r2SCAN-L gives YZn3Ga4 (space group P4/mmm) an atomic volume of 17.9 Å³ per atom.
PET-OMat-S (machine-learned potential) predicts that hexagonal calcium monophosphide (space group P-6m2) has a lattice thermal conductivity at room temperature, averaged over x, y and z of 5.044 W/(m·K), a κ_lat ⊥ c at room temperature of 5.541 W/(m·K), a κ_ph ∥ c at room temperature of 4.050 W/(m·K) and a mean phonon thermal conductivity κ_ph at room temperature, excluding phonon-isotope scattering of 5.111 W/(m·K).